First-principles data

Within r2SCAN, Cr$_3$CP (space group Cmcm) is found to have a mean Bader basin volume V$_{Bader}$ of Cr of 9.7 Å³, a mean Bader basin volume V$_{Bader}$ of C of 10.5 Å³ and a mean Bader basin volume V$_{Bader}$ of P of 16.8 Å³. Within r2SCAN, YAgSeS (space group R-3m) is found to have a mean Bader basin volume V$_{Bader}$ of Ag of 21.0 Å³, a mean Bader basin volume V$_{Bader}$ of Y of 15.1 Å³, a mean Bader basin volume V$_{Bader}$ of Se of 29.3 Å³ and a mean Bader basin volume V$_{Bader}$ of S of 28.0 Å³. PdV4S8 (space group P63/mmc) was studied in r2SCAN, where its mean Bader basin volume V$_{Bader}$ of Pd equals 15.2 Å³, its mean Bader basin volume V$_{Bader}$ of V equals 9.0 Å³ and its mean Bader basin volume V$_{Bader}$ of S equals 20.6 Å³. PuYTl$_2$S$_4$ (space group P2/m) was studied in r2SCAN+rVV10, where its mean Bader basin volume V$_{Bader}$ of Tl equals 29.8 Å³, its mean Bader basin volume V$_{Bader}$ of Y equals 14.6 Å³, its mean Bader basin volume V$_{Bader}$ of Pu equals 20.4 Å³ and its mean Bader basin volume V$_{Bader}$ of S equals 29.0 Å³. Within r2SCAN, Mg$_{23}$Ca$_6$ (space group Fm$\bar{3}$m) is found to have a mean Bader basin volume V$_{Bader}$ of Ca of 19.3 Å³ and a mean Bader basin volume V$_{Bader}$ of Mg of 28.4 Å³. Cs2CeI4Cl2 (space group C2/m) was studied in r2SCAN+rVV10, where its mean Bader basin volume V$_{Bader}$ of Cs equals 39.7 Å³, its mean Bader basin volume V$_{Bader}$ of Ce equals 19.2 Å³, its mean Bader basin volume V$_{Bader}$ of I equals 50.7 Å³ and its mean Bader basin volume V$_{Bader}$ of Cl equals 34.9 Å³. Au$_4$CuCa$_2$Si$_3$ (space group P$\bar{4}$m2) was studied in r2SCAN, where its mean Bader basin volume V$_{Bader}$ of Ca equals 13.8 Å³, its mean Bader basin volume V$_{Bader}$ of Cu equals 14.1 Å³, its mean Bader basin volume V$_{Bader}$ of Au equals 25.0 Å³ and its mean Bader basin volume V$_{Bader}$ of Si equals 15.7 Å³. Within r2SCAN, dysprosium oxymolybdate (space group C2/c) is found to have a mean Bader basin volume V$_{Bader}$ of Dy of 13.1 Å³, a mean Bader basin volume V$_{Bader}$ of Mo of 9.3 Å³ and a mean Bader basin volume V$_{Bader}$ of O of 13.1 Å³. Within r2SCAN+U+rVV10, MnF4 (space group C2/c) is found to have a mean Bader basin volume V$_{Bader}$ of Mn of 6.3 Å³ and a mean Bader basin volume V$_{Bader}$ of F of 12.7 Å³. C4H4Mo2N2O6 (space group Pbca) was studied in r2SCAN+rVV10, where its mean Bader basin volume V$_{Bader}$ of Mo equals 9.1 Å³, its mean Bader basin volume V$_{Bader}$ of C equals 9.4 Å³, its mean Bader basin volume V$_{Bader}$ of O equals 15.1 Å³, its mean Bader basin volume V$_{Bader}$ of N equals 13.3 Å³ and its mean Bader basin volume V$_{Bader}$ of H equals 5.9 Å³. Within r2SCAN, Zr5O2N5 (space group Cm) is found to have a mean Bader basin volume V$_{Bader}$ of Zr of 10.7 Å³, a mean Bader basin volume V$_{Bader}$ of O of 12.2 Å³ and a mean Bader basin volume V$_{Bader}$ of N of 13.2 Å³. NaYCO$_3$F$_2$ (space group Pnma) was studied in r2SCAN, where its mean Bader basin volume V$_{Bader}$ of Na equals 8.4 Å³, its mean Bader basin volume V$_{Bader}$ of Y equals 11.8 Å³, its mean Bader basin volume V$_{Bader}$ of C equals 3.4 Å³, its mean Bader basin volume V$_{Bader}$ of O equals 15.9 Å³ and its mean Bader basin volume V$_{Bader}$ of F equals 14.6 Å³. Mo2Mn4Ga3C3 (space group C2/c) was studied in r2SCAN, where its mean Bader basin volume V$_{Bader}$ of Mo equals 13.6 Å³, its mean Bader basin volume V$_{Bader}$ of Mn equals 10.2 Å³, its mean Bader basin volume V$_{Bader}$ of Ga equals 16.8 Å³ and its mean Bader basin volume V$_{Bader}$ of C equals 9.8 Å³. Within r2SCAN+rVV10, KNa3Pa2Se6 (space group C2/m) is found to have a mean Bader basin volume V$_{Bader}$ of K of 19.5 Å³, a mean Bader basin volume V$_{Bader}$ of Na of 10.1 Å³, a mean Bader basin volume V$_{Bader}$ of Pa of 21.8 Å³ and a mean Bader basin volume V$_{Bader}$ of Se of 39.4 Å³. Zn$_4$RhZr$_5$ (space group P4/mmm) was studied in r2SCAN, where its mean Bader basin volume V$_{Bader}$ of Zr equals 16.1 Å³, its mean Bader basin volume V$_{Bader}$ of Rh equals 22.6 Å³ and its mean Bader basin volume V$_{Bader}$ of Zn equals 19.7 Å³. Within r2SCAN+rVV10, MgCuBaTe$_3$ (space group Cmcm) is found to have a mean Bader basin volume V$_{Bader}$ of Ba of 27.4 Å³, a mean Bader basin volume V$_{Bader}$ of Cu of 15.3 Å³, a mean Bader basin volume V$_{Bader}$ of Mg of 6.8 Å³ and a mean Bader basin volume V$_{Bader}$ of Te of 41.3 Å³. Within r2SCAN+rVV10, Bi$_6$SnLa$_2$ (space group C2/m) is found to have a mean Bader basin volume V$_{Bader}$ of La of 24.2 Å³, a mean Bader basin volume V$_{Bader}$ of Sn of 29.4 Å³ and a mean Bader basin volume V$_{Bader}$ of Bi of 34.9 Å³. Within r2SCAN+rVV10, C10H10N4 (space group P-1) is found to have a mean Bader basin volume V$_{Bader}$ of C of 8.9 Å³, a mean Bader basin volume V$_{Bader}$ of H of 6.3 Å³ and a mean Bader basin volume V$_{Bader}$ of N of 15.0 Å³. Pd$_3$MnLa$_2$Sb$_4$ (space group P$\bar{4}$m2) was studied in r2SCAN, where its mean Bader basin volume V$_{Bader}$ of La equals 23.7 Å³, its mean Bader basin volume V$_{Bader}$ of Mn equals 15.0 Å³, its mean Bader basin volume V$_{Bader}$ of Pd equals 21.7 Å³ and its mean Bader basin volume V$_{Bader}$ of Sb equals 26.2 Å³. Within r2SCAN, Pt$_2$MgCaGe$_2$ (space group P$\bar{3}$m1) is found to have a mean Bader basin volume V$_{Bader}$ of Ca of 13.9 Å³, a mean Bader basin volume V$_{Bader}$ of Mg of 5.4 Å³, a mean Bader basin volume V$_{Bader}$ of Pt of 27.5 Å³ and a mean Bader basin volume V$_{Bader}$ of Ge of 19.3 Å³. Within r2SCAN+rVV10, C$_{14}$H$_{18}$MgO (space group C2/c) is found to have a mean Bader basin volume V$_{Bader}$ of Mg of 5.7 Å³, a mean Bader basin volume V$_{Bader}$ of H of 6.5 Å³, a mean Bader basin volume V$_{Bader}$ of C of 10.6 Å³ and a mean Bader basin volume V$_{Bader}$ of O of 12.7 Å³. Ga$_3$Au$_6$Ca (space group P1) was studied in r2SCAN, where its mean Bader basin volume V$_{Bader}$ of Ca equals 14.2 Å³, its mean Bader basin volume V$_{Bader}$ of Au equals 24.1 Å³ and its mean Bader basin volume V$_{Bader}$ of Ga equals 14.5 Å³. Within r2SCAN+rVV10, C$_{14}$H$_{12}$Cl$_4$Sn (space group C2/c) is found to have a mean Bader basin volume V$_{Bader}$ of Sn of 17.8 Å³, a mean Bader basin volume V$_{Bader}$ of C of 10.6 Å³, a mean Bader basin volume V$_{Bader}$ of H of 6.4 Å³ and a mean Bader basin volume V$_{Bader}$ of Cl of 30.9 Å³. Within r2SCAN, TlNa$_2$SbF$_6$ (space group R3) is found to have a mean Bader basin volume V$_{Bader}$ of Na of 8.5 Å³, a mean Bader basin volume V$_{Bader}$ of Tl of 30.3 Å³, a mean Bader basin volume V$_{Bader}$ of Sb of 20.8 Å³ and a mean Bader basin volume V$_{Bader}$ of F of 15.9 Å³.